Formula, Symmetry, Case, Functional, Remark, Result
4H-silicon carbide, -, "Cd substituting for C (Cd(C)), 4H structure, hexagonal C lattice site, charge-neutral, spin moment 2 μB per defect, 1×10²⁰ defects per cm³", r2SCAN + T-matrix and Boltzmann transport, this method missed its lab check; leaves out scattering by the defect's spin or reorientation, average phonon-defect scattering rate at 2 THz 5.0 ns⁻¹; average phonon-defect scattering rate at 3 THz 640 ns⁻¹; average phonon-defect scattering rate at 4 THz 76 ns⁻¹; average phonon-defect scattering rate at 6 THz 130 ns⁻¹; average phonon-defect scattering rate at 8 THz 200 ns⁻¹; average phonon-defect scattering rate at 12 THz 160 ns⁻¹
zinc-blende boron phosphide, -, "Cl interstitial (Cl(i)), defects of charge +1 at 1 × 10²⁰ cm⁻³, no scattering by free electrons or holes", HSE06 (partly with r2SCAN force constants) + T-matrix and Boltzmann transport, "the same calculation in r2SCAN missed its lab check on dopants that give free carriers; from a small supercell, whose images affect the defect strongly", average phonon-defect scattering rate at 1.5 THz 0.089 ns⁻¹; average phonon-defect scattering rate at 2 THz 0.40 ns⁻¹; average phonon-defect scattering rate at 3 THz 140 ns⁻¹; average phonon-defect scattering rate at 4 THz 6.9 ns⁻¹; average phonon-defect scattering rate at 6 THz 100 ns⁻¹; average phonon-defect scattering rate at 8 THz 110 ns⁻¹
indium gallium zinc oxide, "R3m, #160", "Sr substituting for Ga (Sr(Ga)), ordered model, q = -1, n_def = 1×10²⁰ cm⁻³, without phonon-carrier scattering", PBEsol (partly with r2SCAN force constants) + T-matrix and Boltzmann transport, "the same calculation in r2SCAN missed its lab check on dopants that give free carriers; the defect's scattering is probably a little low; the real, disordered material conducts heat much less well", average phonon-defect scattering rate at 0.5 THz 0.031 ns⁻¹; average phonon-defect scattering rate at 1 THz 0.65 ns⁻¹; average phonon-defect scattering rate at 1.5 THz 6.2 ns⁻¹; average phonon-defect scattering rate at 2 THz 160 ns⁻¹; average phonon-defect scattering rate at 3 THz 67 ns⁻¹; average phonon-defect scattering rate at 4 THz 71 ns⁻¹
zinc-blende GaSb, F-43m, "Er on Ga's site, neutral, Er relaxed off the site, like an interstitial beside a vacancy, 1e20 defects/cm³", PBEsol (partly with r2SCAN force constants) + T-matrix and Boltzmann transport, "the same calculation in r2SCAN missed its lab check; from a small supercell, whose images affect the defect strongly; the host's gap nearly or wholly closes in this functional", average phonon-defect scattering rate at 0.5 THz 0.46 ns⁻¹; average phonon-defect scattering rate at 1 THz 56 ns⁻¹; average phonon-defect scattering rate at 1.5 THz 82 ns⁻¹; average phonon-defect scattering rate at 2 THz 130 ns⁻¹; average phonon-defect scattering rate at 3 THz 170 ns⁻¹